Calculated properties

r2SCAN meta-GGA gives Gd2RhAl6Si4 (R-3m) a density of 4.55 g/cm³, an energy above competing phases of 6 meV/atom, a cohesive energy of 4.65 eV/atom and a states at Fermi level of 0.26 per eV per atom.

r2SCAN meta-GGA gives ScHf3N2 (P-3m1) a density of 10.79 g/cm³, an energy above competing phases of 100 meV/atom, a cohesive energy of 6.79 eV/atom and a states at Fermi level of 0.79 per eV per atom.

r2SCAN meta-GGA gives HfZr7 (P-6m2) a density of 7.27 g/cm³, an energy above competing phases of 24 meV/atom, a cohesive energy of 5.76 eV/atom and a states at Fermi level of 0.74 per eV per atom.

r2SCAN meta-GGA predicts that Ac3PbC (Pm-3m) has a density of 9.10 g/cm³, an energy above competing phases of 85 meV/atom, a cohesive energy of 4.57 eV/atom and a states at Fermi level of 0.51 per eV per atom.

r2SCAN meta-GGA gives beta-Ti3Au (Pm-3n) a density of 8.59 g/cm³, an energy above competing phases of -112 meV/atom, a cohesive energy of 4.76 eV/atom and a states at Fermi level of 0.85 per eV per atom.

r2SCAN+U predicts that Ca2Cu(PO4)2 (P-1) has a density of 3.32 g/cm³ and an energy above competing phases of 10 meV/atom.

r2SCAN meta-GGA gives Cs3AuGe4 (Pmmn) a density of 4.99 g/cm³, an energy above competing phases of -54 meV/atom and a cohesive energy of 2.97 eV/atom.

r2SCAN meta-GGA gives MgTaN2 (I41/amd) a density of 9.53 g/cm³, an energy above competing phases of 72 meV/atom, a cohesive energy of 6.10 eV/atom and a states at Fermi level of 0.20 per eV per atom.